Calculated properties

We ran r2SCAN on a Ga atom (bonded to 4 O; 3.22 Å from the defect) at interstitial H (charge +1; as a hydroxyl; nearest metals Zn at 2.3 Å, Zn at 2.4 Å, Zn at 2.5 Å, Ga at 2.8 Å and Zn at 2.8 Å) in amorphous In-Ga-Zn oxide (In:Ga:Zn = 1:3:6) (remark: such values missed their lab check; a learned potential made the glass) and found that its C_Q (e²qQ/h) of ⁷¹Ga is 14.5 MHz and its quadrupole asymmetry parameter η is 0.79.
When a pair made of C on the Si site and a Sc-on-Si substitution in 4H-SiC (P63mc) (lowest-energy structure taken separately for each charge) is calculated with HSE06 (remark: not checked against measurements), the ΔV_rel (q = -1, EF = EV) is -0.4 Å³, the relaxation volume (charge state -1, electron reservoir at the CBM) is -0.8 Å³, the change in formation energy per unit tensile biaxial strain in the (001) plane for charge state -1 with the Fermi level at the valence band maximum is -22 meV/%, the minimum ∂E_form/∂ε over orientations, uniaxial tension along [100] with lateral relaxation, charge state -1, Fermi level at Ev is -44 meV/% and the upper limit over orientations of the formation energy vs. tensile strain slope, uniaxial stress along [100], charge -1, Fermi energy at the valence band edge is 15 meV/%.
When Br transfer from adsorbed SiH2Br2 to the Si/Ti-terminated C54-TiSi2(131) surface (unit cell with a < b < c) to give SiH2Br* and Br* is calculated with harmonic transition-state theory on rev-vdW-DF2 (remark: this method missed its lab check on barriers; it probably has a faster way to split), the log10 of the reverse rate constant in s⁻¹ at 300 °C, per site at unit coverages is 2.1 and the log₁₀ of the surface reaction probability per collision from the gas phase at 300 °C is 0.0.
We ran LAK on r2SCAN geometries on an O atom (bonded to 1 In and 2 Zn; 3.52 Å from the defect) at an O vacancy holding two H (charge 0; as two H on metals; the missing O was bonded to 2 In, 1 Ga and 1 Zn; nearest metals In at 2.0 Å, Ga at 2.3 Å, Zn at 2.6 Å, In at 2.6 Å and Zn at 3.5 Å) in a-InGaZnO4 at a low density of 4.75 g/cm³ (remark: such values missed their lab check; a learned potential made the glass; includes a lasting rearrangement of the glass) and found that its ¹⁷O C_Q is 5.60 MHz.
We ran PBEsol ΔSCF on r2SCAN+rVV10 geometries on a Cl atom (bonded to Ta; Cl-Ta 2.33 Å) of intact adsorbed TaCl5 on bare monoclinic HfO2(001) (coverage 0.95 per nm²) (remark: its lab check passed, but had no case like this; the surface is metastable, as it has a lower form; at best metastable, as a reacted form is lower) and found that its BE(Cl 2p3/2) relative to E_vac of the surface prior to adsorption (single-line experimental calibration) is 204.85 eV.
When interstitial H in amorphous In2O3 (in cells of 150 atoms) (mean over sites, Fermi level at the conduction band minimum, against ½H2) is calculated with HISS (remark: a learned potential made the glass; not checked against measurements; some of its traps are shallow in r2SCAN, and may ionise in a larger cell), the E_form, charge state -1 is 1.05 eV.
We ran DD-r2SCAN on a pair made of a Ga-on-Al substitution and a N-on-O substitution in corundum (Al2O3) (lowest-energy structure taken separately for each charge) (remark: not checked against measurements) and found that its (0/−1) CTL above the VBM is 3.93 eV, its pressure coefficient of the (0/-1) charge transition level with respect to the valence band edge is 5 meV/GPa and its ∂(E_CBM − ε(0/-1))/∂P is 45 meV/GPa.
When a surface O atom (bonded to 2 Si, and to Mo of the adsorbate; 2.0 Å below the adsorbate-free surface's top heavy atom) beside reacted Mo(NMe2)4 (inserted into a surface Si-O bond) on SiO2 (amorphous, 4.1 surface F per nm²) (adsorption density 0.69 nm⁻²) is calculated with r2SCAN+rVV10 (remark: one small patch, and a learned potential made the glass; the surface is metastable, as it has a lower form; other products may be lower), the distance from O to its nearest bonded Si neighbour is 1.66 angstrom, the longest O–Si bond is 1.67 angstrom and the d(O–Mo_ads) is 2.57 angstrom.
When a surface Ru atom (bonded to 2 H and 9 Ru, and to 2 C of the adsorbate; 0.2 Å above the adsorbate-free surface's top heavy atom) beside intact adsorbed C2H2 on H-covered Ru(0001) (θ = 1 ML, fcc sites) (adsorption density 0.99 nm⁻²) is calculated with r2SCAN+rVV10 (remark: at best metastable, as a reacted form is lower; a bond of the surface opens), the distance from Ru to its nearest bonded H neighbour is 1.81 angstrom, the longest Ru–H bond is 1.82 angstrom, the d_min(Ru–Ru) is 2.63 angstrom, the maximum Ru–Ru bond length is 2.82 angstrom, the shortest Ru–C_ads bond distance is 2.20 angstrom and the largest Ru(surface)–C(adsorbate) bond distance is 2.27 angstrom.
We ran BEEF-vdW on rescaled rev-vdW-DF2 geometries on Pd(100) with one top-layer Pd atom replaced by Sc (remark: the same calculation in rev-vdW-DF2 missed its lab check on pure metals) and found that its energy to replace one palladium atom with scandium using the elemental solids as reservoirs is -3.25 eV and its energy of segregation from the corresponding site 3.9 Å deep to this site (negative if favorable) is 0.47 eV.
We ran optB88-vdW//rev-vdW-DF2 on c-C(CH2CH3)(O)CHCHCHCH/Ir(100) (remark: the same calculation in rev-vdW-DF2 missed its lab check) and found that its reaction energy to form it from the gases CH4, H2O and H2 is 4.92 eV.
When a pair made of a F-on-O substitution and a N-on-O substitution in HfSiO4 (I41/amd) (charge 0, atom: N with 1 Si at 1.62 Å and 2 Hf at 2.08 to 2.13 Å, part of the defect) is calculated with HSE06 ΔSCF on r2SCAN geometries (remark: such values missed their lab check), the N 1s core-level binding energy shift relative to substitutional N on the O site in charge state -1 is 0.78 eV.
We ran rev-vdW-DF2 on the band of the Mo-C stretch of CH bonded to two C and Mo (mixed with the symmetric Mo-C stretch of CH bonded to two C and two Mo; one mode per cell) at the reacting site after the step C5H5* → C5H4* + H* (earlier: Cp is adsorbed alone) on bare Mo(110) (1.1 nm² cell) (remark: the product may have lower forms) and found that its average bond length for the stretching mode is 2.339 angstrom.
When the formation of Nb(SiCl3)(CH3)3Cl from Nb(CH3)3Cl2 and SiCl2 via gas-phase insertion is calculated with ωB97X-D3(BJ), the d(Nb-Cl) for the reacting bond of reactant 1 is 2.32 angstrom, the Nb-Cl Mayer BO (reacting bond, reactant 1) is 1.15 and the Hirshfeld atomic charge on niobium in reactant 1 is 0.79 e.
When the aqueous cleavage of the Si-O bond of Si(OH)-O at a bridgehead of the cage Si(OSiH2O)3SiH (a cluster model of SiO2) by water (helped by H3PO4) (3 further explicit waters, etchant at 1 mol/L, associative path) is calculated with LC-ωPBE-D3(BJ)/SMD//B3LYP-D4 (remark: this method missed its lab check), the Gibbs free energy of activation ΔG‡ at 25 °C for the greatest climb from the reactants or any previously reached minimum is 83.2 kJ mol⁻¹ and the common logarithm of the transition-state theory (TST) rate per bond per second in 1 molar etchant at 25 °C is -1.8.
When Si (Fd-3m) with S on 1.56% of the Si sites (7.7×10²⁰ cm⁻³) (periodic array of neutral dopants, at the undoped r2SCAN lattice) is calculated with r2SCAN (remark: not checked against measurements), the calculated shift in band-gap energy when only the dopants' lattice strain is included is -0.002 eV.
We ran r2SCAN on a pair made of a F-on-O substitution and an interstitial H atom in cubic Y2O3 (Ia-3) (charge 0, C1 symmetry, atom: the defect's H, with 4 Y and 6 O as neighbours) and found that its Einstein frequency along the stiffest axis (all other atoms fixed) is 1223 1/cm, its single-atom vibrational frequency along the axis of intermediate stiffness with all other atoms frozen is 1104 1/cm and its lowest principal Einstein frequency of the atom with the rest of the lattice held fixed is 948 1/cm.
We ran r2SCAN ΔSCF on r2SCAN+rVV10 geometries on a C atom (in C6H15InN; bonded to 2 H and 2 C) of the adsorbed product of the step O-H* + InMe2(dmp) → O-InMe(dmp)* + CH4 (dmp = 3-dimethylaminopropyl) on hydroxylated w-ZnO(0001) with a bridging OH coverage of 5.6 nm⁻² (adsorption density 0.92 nm⁻²) (remark: not checked against measurements; the slab has an unscreened polarization field; the product may have lower forms) and found that its core-level C 1s binding-energy shift (relative to C bonded to 2 H and 2 C in gaseous InMe2(dmp)) is -2.02 eV, its initial-state part of the C 1s shift (relative to C bonded to 2 H and 2 C in gaseous InMe2(dmp)) is -0.75 eV and its final-state (screening) part of the C 1s shift (relative to C bonded to 2 H and 2 C in gaseous InMe2(dmp)) is -1.27 eV.
When a Zn atom (bonded to 4 O; 3.79 Å from the defect) at an O vacancy (charge +2; the missing O was bonded to 4 Zn; nearest metals Zn at 2.2 Å, Zn at 2.5 Å, Zn at 2.6 Å, Ga at 3.3 Å and Ga at 3.6 Å) in In-Ga-Zn oxide (amorphous, 1:1:2 metal atomic ratio) is calculated with r2SCAN (remark: not checked against measurements; a learned potential made the glass; without the cell's charged background, about 0.2 eV higher per unit of positive charge; with the core hole its sign may differ), the initial-state contribution to the Zn 1s binding energy shift from the average over Zn atoms in the defect-free film is -0.18 eV and the Zn 1s BE shift (initial state only, same atom, defective minus pristine) is 0.08 eV.
We ran rev-vdW-DF2//r2SCAN+rVV10 on the reaction Ga(Me2amd)3* → Ga vacancy + Ga(Me2amd)3(g) (Me2amd = N,N'-dimethylacetamidinate) at a top Ga atom (originally bonded to 5 F) on a-GaF3 (lateral cell area of 1.39 nm²) (remark: not checked against measurements; a state may be metastable; crowded by its periodic images; one site of one small amorphous model) and found that its energy to desorb the etch product is 3.61 eV.
When W substituting for Cu at the coincidence interface of Al-terminated θ-CuAl2(001) with N-terminated WC-type TaN(0001) (one solute atom per 1.08 nm², matched at 3:15 surface cells, rotated by 15°, TaN strained by 0.1% and -3.7%) is calculated with RPBE (remark: the same calculation in r2SCAN missed its lab check; an idealized interface, with no sites tried inside the TaN; the fracture surfaces are metastable; a lower, rearranged form isn't counted; may depend strongly on the coverage; the conductor would break within itself first), the free-surface minus interface segregation energy per solute atom (Rice-Wang, negative = embrittling), with the solute on the CuAl2 fracture surface is -0.24 eV.
We ran r2SCAN on HSE06 geometries on a pair made of an Y-on-Zr substitution and an interstitial H atom in monoclinic ZrO2 (charge -1, spin 1/2, about C1 symmetry, nucleus: Zr with 7 O at 2.14 to 2.26 Å and 1 H at 2.35 Å, with the most spin) (remark: hardly checked against measurements for such a metal; this charge is never the stable one; much of the isotropic part may be the PAW potential's error; the isotropic part is numerically unsure by about 3 MHz; the orbital term is left out, and may be large; the isotropic part lacks core polarization; in a test radical the isotropic part was over 25% off the all-electron value) and found that its isotropic ⁹¹Zr HFCC is 47.9 MHz.
When Au dopant on the Ge lattice site at the Shockley partial with 90° between its line and Burgers vector in Ge (Fd-3m) (Burgers vector 1/6⟨112⟩, line along ⟨110⟩, glide plane (111), core structure: glide set, with the double-period reconstruction, one defect per 16.1 Å of line) is calculated with r2SCAN (remark: this method missed its lab check in Si), the dislocation binding energy for a Fermi level 0.02 eV above the valence band maximum, positive if attractive is 1.14 eV and the dislocation binding energy for a Fermi level 0.24 eV above the valence band maximum, positive if attractive is 1.29 eV.
We ran PBEsol + defect scattering theory on a pair made of an interstitial N atom and the Al vacancy in Al3Zr (I4/mmm) (vacancy on the 4d Al site, in a hole beside the vacant site, D023 structure) (remark: not checked against measurements) and found that its direction-averaged residual resistivity per atomic percent in the dilute limit is 35.3 μΩ cm per at.%.